DFT results

| Formula | Case | Theory | Remark | Result |
|---|---|---|---|---|
| p(2×1)-O/Mo(110) (0.5 ML, threefold hollow) | surface Mo atom (bonded to 2 O and 10 Mo, and to C of the adsorbate; 1.1 Å below the adsorbate-free surface's top heavy atom) beside the adsorbed product of the step InMe3 → InMe2* + Me*, surface concentration Γ = 0.89 nm⁻² | r²SCAN+rVV10 | the product may have lower forms | shortest bond length Mo-O 2.05 Å; longest bond length Mo-O 2.16 Å; shortest bond length Mo-Mo 2.61 Å; longest bond length Mo-Mo 3.18 Å; bond length Mo-C (to the adsorbate) 2.45 Å |
| decomposition of *CH$_{3}$OH to *CH$_{3}$ and *OH on PF$_{3}$-modified Rh(111) (PF$_{3}$ coverage 3.0 nm⁻²) | supercell area of 1.01 nm² | rev-vdW-DF2 | this method missed its lab check on clean surfaces' barriers | activation barrier from the adsorbed reactant 1.83 eV; reverse activation barrier from the separately adsorbed products 1.90 eV; energy of the transition state relative to the gas-phase reactant 1.04 eV; energy of the transition state less that on the clean surface, both relative to the gas -0.13 eV |